According to r2SCAN, ordered FeTe$_{0.5}$Se$_{0.5}$S (Pm) (+3% (100) biaxial strain, out-of-plane dimension fixed) has an E$_{strain}$ of 25.61 meV atom⁻¹ and a half-trace of the in-plane stress tensor (compression negative) of 7.936 GPa.